When a (110)-oriented surface of Au5Cu3 (space group P4/mmm, tetragonal) (d_slab = 10.0 Å) is calculated with r2SCAN, the work function Φ is 4.9 eV.
When a (11-20)-oriented surface of SV (space group P-6m2, hexagonal) (d_slab = 7.8 Å) is calculated with LDA, the work function Φ is 4.2 eV.
We ran vdW-DF3-opt2 on the (010) surface of SrMg5In6 (space group Cmmm) (21.2 Å film) and found that its work function Φ is 3.9 eV.
When a (100)-oriented surface of La2S2ScTe2 (space group I4/mmm, tetragonal) (d_slab = 9.5 Å) is calculated with PBEsol, the work function Φ is 3.3 eV.